Calculations on oxygen vacancy in low-density amorphous InGaZnO4 (4.75 g/cm³) (168-atom cell, configuration 6) with r2SCAN meta-GGA (remark: a learned potential made the glass; not checked against measurements; the RPA puts such levels lower in energy) yield an EC − ε(+2/0) with each charge state at its lowest-energy site of -0.02 eV.